Simulation summary

Q: What does HSE06 give for SrPb₂S₃ (P3̄m1, trigonal) (in the unit cell of SrPb₂Se₃)?
A: The theoretical smallest direct gap is 1.949 eV.

Task: estimate the TASK result for CsC₂N₂Br (R3̄m, rhombohedral).
Answer: theoretical smallest direct gap 6.517 eV

Q: What does HSE06 give for thortveitite-type indium disilicate?
A: The theoretical smallest direct gap is 4.788 eV.

Task: estimate the r2SCANh result for C3Ge2Si (Imm2).
Answer: theoretical smallest direct gap 2.627 eV